According to rev-vdW-DF2, Hf(NH3)Br2 on the Hf/N-terminated (100) surface of HfN has a closest Hf(ads)–N(surf) contact of 2.16 angstrom, a shortest Hf(adsorbate)–Hf(surface) bond length of 3.11 angstrom, a closest Br(ads)–Hf(surf) contact of 2.78 angstrom, an intramolecular Hf–Br bond length of the adsorbed species of 2.66 angstrom, an intramolecular Hf–N bond length of the adsorbed species of 2.40 angstrom and a longest intra-adsorbate N-H bond length of 1.03 angstrom.